According to DFT-LDA, Pd₂SiGeS₈ in #2 has an average volume per atom of 17.7 Å³ per atom.
At the DFT-LDA level, RhNiZn₂ in #123 shows a N(E) within ~0.2 eV of EF of 0.317 states/eV per atom and an avg. Fermi velocity vF of 5.622 10⁵ m/s.
According to PET-MAD-S 1.6+D3(BJ) (machine-learned potential), Cs₂ScLuS₄ in #164 has a second-order elastic constant C44 of 26.30 GPa, a νH of 0.260, a polycrystalline longitudinal sound velocity of 4.269 km/s, a polycrystalline transverse sound velocity of 2.431 km/s and a Debye characteristic temperature from elastic data of 270.6 K.
According to AM05, NbWV₄ in #216 has a N(E) within ~0.2 eV of EF of 0.537 states/eV per atom.
According to DFT (r2SCAN), NiAs-type TiSe (+1% biaxial strain parallel to (112̄0)) (remark: without LO-TO splitting) has a highest phonon wavenumber at q = 0 (without LO–TO splitting) of 258 cm-1.
According to PET-MAD-S 1.6 (machine-learned potential), Pd₇In in #225 has a heat of formation of -0.25 eV/atom.
At the DFT (r2SCAN) level, YCuOS in #166 shows an average electron effective mass of 0.98 m_0.
According to DFT (r2SCAN), BaMgInSn2 in I-4m2 has an average volume per atom of 30.3 Å³ per atom.
According to vdW-DF, HfTiSnPtSe8 in P2/m has a N(E) within ~0.4 eV of EF of 0.360 states/eV per atom.
At the BEEF-vdW level, Ca2Ni4B4ON in Cmmm shows a heat of formation of -0.76 eV/atom.
According to vdW-DF2, TiTaCu in #129 has a heat of formation of -0.07 eV/atom.
According to DFT (r2SCAN), Re₄CoNiSn₆ in #71 has a mean bond length at the Ni site for 10-fold coordination of 2.716 Å.
According to DFT (r2SCAN), Ba2CaSnS4 in P2/m has a mean bond length at the S site for 6-fold coordination of 3.056 Å.
At the DFT-LDA level, Na₃AlP₂ in #72 shows a heat of formation of -0.53 eV/atom.
According to PET-OMat-S (machine-learned potential), TiV₅Sn₂ in #115 has an average volume per atom of 15.7 Å³ per atom.
According to DFT (PBEsol), CoGeSTe in #8 (cell parameters taken from SnGeSTe) has a nearest-neighbor distance averaged over all atoms of 2.471 Å and an average Co-site bond length (6 nearest neighbors) of 2.662 Å.